Calculated properties

bare Co(0001), bis(ethylcyclopentadienyl)ruthenium adsorbed on a full inhibitor layer of acetylacetone (enol) (bound by Hacac → C5H7O2* + ½ H2; 2.7 per nm²), less one molecule per cell,, 1.47 nm² cell / transition-state theory on rev-vdW-DF2//r2SCAN+rVV10 (remark: not checked against measurements; with estimated vibrations) / Arrhenius activation energy E$_{a}$,des for desorption of the intact molecule, T = 250 °C 0.73 eV / log10 of the molecular desorption rate constant in s⁻¹ at 150 °C 9.6 / log10 of the molecular desorption rate constant in s⁻¹ at 250 °C 11.2 / log10 of the molecular desorption rate constant in s⁻¹ at 350 °C 12.4
SiCl$_{4}$/α-Al$_{2}$O$_{3}$(0001) (clean surface), molecular adsorption, coverage 0.73 nm⁻² / RPA+rSE@PBEsol//r2SCAN+rVV10 (remark: not checked against measurements; at best metastable, as a reacted form is lower in r2SCAN+rVV10) / E$_{ad}$ (negative values indicate attraction to the surface) -0.66 eV
SiI$_{3}$N(CH$_{3}$)$_{2}$/TiSi(210) (Si termination, lattice parameters b < c < a) / detailed balance with unit sticking on optB88-vdW//rev-vdW-DF2 (remark: the same calculation in rev-vdW-DF2 missed its lab check on binding energies) / log10 of the rate constant for desorption in s⁻¹ at 200 °C 3.2 / log10 of the rate constant for desorption in s⁻¹ at 300 °C 5.8 / log10 of the rate constant for desorption in s⁻¹ at 400 °C 7.6
InGaZnO$_{4}$ (amorphous, low density, 5.24 g/cm³), Ga atom (bonded to 4 O; 3.56 Å from the defect) at an O vacancy holding one H (charge -1; as H on metal; the missing O was bonded to 1 Ga and 2 Zn; nearest metals Zn at 1.6 Å, Ga at 1.7 Å, Zn at 2.1 Å, Zn at 2.8 Å and Zn at 3.7 Å) / HSE06 on r2SCAN geometries (remark: such values missed their lab check; a learned potential made the glass; it may ionize in a larger cell; metals trap two of the electrons, and in HSE06 such forms are almost never as stable as charge +1) / ⁷¹Ga NMR quadrupolar coupling parameter C_Q -8.7 MHz
MoCl$_{5}$ adsorbed on Cl-terminated Si(100)-(2×1) with one Cl per dimer atom, molecular adsorption, coverage 0.85 nm⁻² / RPBE-D3//r2SCAN+rVV10 (remark: not checked against measurements) / E$_{ad}$ (negative values indicate attraction to the surface) -0.38 eV
amorphous HfO$_{2}$ with 6.7 OH/nm², reaction [C5H13O2Si]* + Ru(EtCp)2 → EtCp* + [C5H13O2Si]Ru(EtCp)* (Ru(EtCp)2 = bis(ethylcyclopentadienyl)ruthenium) at a full inhibitor layer of trimethoxy(propyl)silane (bound by Si(nPr)(OMe)3 + H* → SiC5H13O2* + CH4O; 2.5 per nm²), 1.19 nm² surface unit cell / HSE06-D3(BJ)//r2SCAN+rVV10 (remark: not checked against measurements; from a constrained structure, not a true saddle; one patch of a glass that a learned potential made) / saddle-point energy relative to the isolated reactants 4.27 eV / activation barrier relative to the adsorbed state 5.01 eV
one arsenic atom incorporated in MnP-type RhSi at the rhodium lattice site 0.5 Å below the (011) surface terminated by silicon, shortest axis b, longest axis c, arsenic relaxes out of the lattice site / RPBE on rescaled rev-vdW-DF2 geometries (remark: the same calculation in rev-vdW-DF2 missed its lab check on pure metals; metastable, as the impurity lies lower away from the site; reference state: a whole plane shifted sideways, so it may depend on the slab's size) / solute segregation energy (zero at the corresponding site 3.3 Å deep, negative where this site is more stable) -1.36 eV
Ge, $\mathrm{Si_{Ge}}$ / DD-RSH-CAM (remark: this method missed its lab check) / sole stable charge state 0.00 e
the reaction AlH* → Al* + H* on Al/Sc-terminated Al3Sc(111) / RPBE//rev-vdW-DF2 / barrier height from the adsorbed reactant to the transition state 0.42 eV
amorphous multicomponent oxide with In, Ga and Zn cations in a mole ratio of 10:1:1, In atom (bonded to 6 O; 3.14 Å from the defect) at interstitial H (charge +1; as a hydroxyl; nearest metals In at 2.5 Å, In at 2.6 Å, In at 2.6 Å, In at 2.9 Å and In at 3.1 Å) / DFT (r2SCAN) (remark: not checked against measurements; a learned potential made the glass; without the cell's charged background, about 0.2 eV higher per unit of positive charge; with the core hole its sign may differ) / initial-state contribution to the In 1s binding energy shift from the average over In atoms in the defect-free film -0.08 eV / In 1s binding energy shift without final-state effects, relative to the same atom in the absence of the defect -0.11 eV
gas-phase abstraction Ir(acac)(CO)2 + Cl → Ir(CH3C(O)CHC(CH2)O)(CO)2 + HCl, acac: acetylacetonate / transition-state theory with Eckart tunneling on PBE0-D3(BJ)//ωB97X-D3(BJ) (remark: not checked against measurements; the pair may be trapped as a complex) / log₁₀[k$_{∞}$(100 °C)/(cm³ molec⁻¹ s⁻¹)] -9.4 / log₁₀[k$_{∞}$(200 °C)/(cm³ molec⁻¹ s⁻¹)] -9.4 / log₁₀[k$_{∞}$(300 °C)/(cm³ molec⁻¹ s⁻¹)] -9.5 / log₁₀[k$_{∞}$(400 °C)/(cm³ molec⁻¹ s⁻¹)] -9.7
initially bare Ir(111), after adsorbing 15.7 S per nm², 0.76 nm² cell / r2SCAN+rVV10 (remark: a rebuilt layer, which a real surface needn't reach; from a provisional projection) / ICOHP prior to modification, averaged over the intact Ir–Ir back bonds of a lifted surface Ir that ends up bound to 4 added S -1.57 eV / average ICOHP of the intact back bonds to Ir after modification, for a lifted surface Ir atom bonded to 4 added S -1.09 eV
anatase TiO$_{2}$ [#141], $\mathrm{V_{Ti}}$, charge -3, spin 1/2, about C2v symmetry, nucleus: O with 2 Ti at 1.98 Å, with the most spin / hybrid DFT (HSE06) (remark: this charge is never the stable one) / atomic p spin population ρ$_{p}$ (PAW sphere) 0.708 electrons
amorphous Ga-Zn mixed oxide with a molar Ga-to-Zn ratio of 1:5, H atom (neighbours Zn at 1.73 Å (which has 4 O), Zn at 1.80 Å (4 O); nearest O at 2.47 and 2.67 Å) at interstitial H (charge 0; as H on metal; nearest metals Zn at 1.7 Å, Zn at 1.8 Å, Zn at 3.0 Å, Zn at 3.2 Å and Zn at 3.3 Å) / HSE06 on r2SCAN geometries (remark: a learned potential made the glass; this form is never the stable one in HSE06) / s-like net spin within the atom's PAW radius 0.194 electrons
cleavage by aqueous NH$_{3}$ of the Ti–N bond in a Ti(OH)$_{3}$-NHTi(OH)$_{3}$ cluster modeling the oxidized surface of titanium nitride, 3 additional explicit water molecules, 1 M etchant, pathway in which the metal first binds the incoming group / ωB97M-V/C-PCM//B3LYP-D4 (remark: this method missed its lab check; the metal has fewer neighbors than in many solids, so may react far more easily than its film; the metal may hold too few waters; ωB97M-V's barriers on metals are below measured ones; forms with a further bridge, which can be much lower, were left out) / Gibbs free energy barrier at 25 °C (largest rise from the reactants or any preceding minimum) 44.7 kJ/mol / log10 of the pseudo-first-order Eyring rate constant per bond in s⁻¹ at 25 °C and 1 mol/L etchant 5.0
Si-doped ZnO (P63mc, 1.39% of Zn sites substituted, 5.9×10²⁰ cm⁻³), periodic dopants in the neutral charge state, lattice vectors of the r2SCAN-relaxed undoped host, spin-orbit effects omitted / DFT (r2SCAN) (remark: not checked against measurements) / calculated bandgap of the undoped material 1.232 eV
unsupported (100) thin film of β-phase (C2/m) Ga$_{2}$O$_{3}$ with a thickness of 6 cation layers, 12.2 × 3.0 × 5.8 Å cell setting, 2×1 lateral supercell, uptake of 1 NH$_{3}$ per 35 Å² of each surface / one-shot HSE06 on r2SCAN+rVV10 orbitals and geometries (remark: this method missed its lab check; sensitive to the arrangement of H; the k-mesh can miss a band edge) / bulk-referenced ionization potential (average of the two surfaces) 5.54 eV
wurtzite Al0.67Sc0.33N with Si on 8.33% of the cation sites and C on 8.33% of the anion sites, stress-free, one quasi-random Al28Sc16Si4C4N44 cell / DFT (LDA) (remark: the same calculation in r2SCAN+rVV10 missed its lab check) / ε∞ (E ⊥ c) 5.68 / optical dielectric constant along the c-axis 6.07
breaking of the Si–O bond by aqueous H$_{3}$PO$_{4}$ in a Si(NH$_{2}$)$_{2}$(OH)-OSiH$_{3}$ cluster representing silicon oxynitride, associative attack at 1 molar etchant, with 3 more water molecules included explicitly / LC-ωPBE-D3(BJ)/SMD//B3LYP-D4 (remark: this method missed its lab check; in ωB97M-V/SMD it lies below a neighboring minimum, so is no barrier from that side) / ΔG‡ of TS4 measured from the separated reactants at 25 °C (step with 2 H transfers) -18.4 kJ/mol
GaAs, $\mathrm{F_{As}}$, neutral, F relaxed off-center, resembling a vacancy-interstitial pair / DFT-PBEsol / smallest eigenvalue of the on-site force-constant matrix of F 1.2 eV/Å² / intermediate principal on-site spring constant k$_{mid}$ of fluorine 2.3 eV/Å² / on-site force constant of F along the stiffest direction 6.3 eV/Å²
TiO$_{2}$ in the rutile structure with Ge occupying 1 of the Ti sites in 8 formula units, (001)-oriented film under +2% biaxial strain, space group P1, axes of the ideal rutile cell with a ≤ b / DFT-PBEsol (remark: not checked against measurements; functionals disagree on whether it's polar; the cell is polar, so this may be a frozen ferroelectric's response; undoped rutile TiO2 comes out much too soft; includes local shifts around the defects) / ionic polarization P$_{ion}$ (nominal charges) 2.3 μC/cm2
amorphous In-Ga-Zn oxide (In:Ga:Zn = 1:1:2), Zn atom (bonded to 4 O; 2.80 Å from the defect) at an O vacancy holding two H (charge +2; as one H on metal and a hydroxyl; the missing O was bonded to 1 In, 1 Ga and 2 Zn; nearest metals In at 2.0 Å, Zn at 2.2 Å, Zn at 2.4 Å, Ga at 2.6 Å and Zn at 3.5 Å) / DFT (r2SCAN) (remark: not checked against measurements; a learned potential made the glass; includes a lasting rearrangement of the glass; without the cell's charged background, about 0.2 eV higher per unit of positive charge; with the core hole its sign may differ) / initial-state contribution to the Zn 1s binding energy shift from the average over Zn atoms in the defect-free film 0.05 eV / Zn 1s binding energy shift without final-state effects, relative to the same atom in the absence of the defect 0.08 eV
amorphous In-Zn mixed oxide with a molar In-to-Zn ratio of 5:1, In atom (neighbours O at 2.12, 2.18, 2.22, 2.25 and 2.30 Å; nearest metal Zn at 2.88 Å; 1.95 Å from the defect) with the most spin in its sphere at an O vacancy (charge +1; the missing O was bonded to 1 In and 2 Zn; nearest metals Zn at 1.8 Å, In at 2.0 Å, Zn at 2.3 Å, In at 3.1 Å and In at 3.6 Å) / HSE06 on r2SCAN geometries (remark: not checked against measurements; a learned potential made the glass; it may ionize in a larger cell; this method's Ga and In couplings were 30 to 70% too small in two measured radicals; the isotropic part lacks core polarization; this form is never the stable one in HSE06) / isotropic part of the ¹¹⁵In hyperfine tensor 2336 MHz / ¹¹⁵In hyperfine interaction along the principal axis of weakest coupling 2257 MHz / middle eigenvalue of the In-115 hyperfine matrix (ordered by magnitude) 2262 MHz / largest-magnitude eigenvalue of the In-115 hyperfine matrix 2489 MHz
aqueous reaction H3PO4 + H6O9Si3 (SMILES O[Si]1(O)O[Si](O)(O)O[Si](O)(O)O1) → Si(OH)2(OP(O)(OH)2)(OSi(OH)2(OSi(OH)3)), 1 molar in pure water, molecules treated as undissociated, explicit solvent omitted / ωB97M-V/SMD//B3LYP-D4 (remark: checked against only a few measurements) / change in Gibbs energy on reaction at 25 °C 6.8 kJ/mol / electronic energy of reaction -54.2 kJ/mol
bare C54 TiSi$_{2}$(001) surface, reaction MoCl5 → MoCl4* + Cl* at a full inhibitor layer of acetic acid (bound by AcOH → C2H3O2* + H*; 3.2 per nm²), less one molecule per cell,, supercell area 1.57 nm², p$_{gas}$ = 10 Pa / transition-state theory on optB88-vdW//r2SCAN+rVV10 (remark: not checked against measurements; the slab has a lower form; with estimated vibrations) / log10 of net reaction events per site per second at 250 °C, disregarding competing reactions 4.1 / log10 of net reaction events per site per second at 400 °C, disregarding competing reactions 4.1 / log10 of net reaction events per site per second at 550 °C, disregarding competing reactions 4.0
hcp Pb [#194], (0001) surface orientation, [11$\bar{2}$0] transport direction, no grain boundaries, purely diffuse surface scattering / r2SCAN + a Boltzmann size-effect model (remark: the phonons aren't converged; the lattice has imaginary phonons at 295 K in one or more functionals) / thin-film resistivity at 295 K and 5 nm thickness 35.9 micro-ohm cm / thin-film resistivity at 295 K and 10 nm thickness 31.6 micro-ohm cm / thin-film resistivity at 295 K and 20 nm thickness 29.5 micro-ohm cm
Mo(NH$_{2}$)(CO)* → Mo(NH$_{2}$)* + CO* on the Mo/N-terminated β-Mo$_{2}$N(001) surface / optB88-vdW//rev-vdW-DF2 (remark: this method puts whole depositions too far uphill) / reaction energy E$_{rxn}$, non-interacting separate adsorbates 0.45 eV
gas-phase TS for protolytic formation of NbClI$_{4}$ from NbI$_{5}$ and HCl with release of HI, reaction path with spin multiplicity 1 / ωB97X-D3(BJ) / length of the breaking Nb–I bond 2.97 Å / order of the breaking niobium-iodine bond from Mayer analysis 0.66 / length of the breaking H–Cl bond 1.65 Å / order of the breaking hydrogen-chlorine bond from Mayer analysis 0.34 / r_Nb–Cl (forming bond) 2.55 Å / MBO of the forming Nb–Cl bond 0.71
gaseous W(CO)2(N2), name: dicarbonyl(dinitrogen)tungsten / ωB97X-D3(BJ) / central atom–ligand distance d(W–C) 1.902 Å / central atom–ligand distance d(W–N) 1.978 Å / θ(C–W–C) 86 ° / C–W–N interatomic angle 91 °
Cl-for-Ni substitution at the Σ11 (113)[1$\bar{1}$0] symmetric tilt grain boundary in cubic fluorite-type NiSi$_{2}$, one solute per 0.72 nm² of boundary area / DFT (r2SCAN) (remark: not checked against measurements; the solute relaxes over 1 Å off that site) / minimum segregation energy over all sites, relative to a substitutional site in bulk NiSi$_{2}$ (negative if bound) -2.61 eV
Ga(CH$_{3}$CH)(C$_{2}$H$_{5}$)$_{2}$ + H$_{2}$ abstraction channel of the gas-phase H + Ga(C$_{2}$H$_{5}$)$_{3}$ reaction / transition-state theory with Eckart tunneling on ωB97M-V//ωB97X-D3(BJ) / log₁₀[k$_{∞}$(100 °C)/(cm³ molec⁻¹ s⁻¹)] -13.0 / log₁₀[k$_{∞}$(200 °C)/(cm³ molec⁻¹ s⁻¹)] -12.5 / log₁₀[k$_{∞}$(300 °C)/(cm³ molec⁻¹ s⁻¹)] -12.1 / log₁₀[k$_{∞}$(400 °C)/(cm³ molec⁻¹ s⁻¹)] -11.7
rutile MgF$_{2}$ [#136], $\mathrm{Sb_{Mg}}$ / hybrid DFT (HSE06) / nearest-neighbour Sb–F distance, charge state -3 2.15 Å / displacement of Sb from the lattice site in charge state -3 1.12 Å